DFT results

Formula  Case  Functional  Remark  Formation energy referenced to gas-phase CH4 and H2 [eV]  Change in adsorbate binding energy from the clean surface (positive = weakened, negative = strengthened) [eV]
CHCHCHC(CH)CHC adsorbed on Rh(111) precovered with 3.0 I per nm²  1.01 nm² cell  rev-vdW-DF2  this method missed its lab check on clean surfaces  7.38  0.78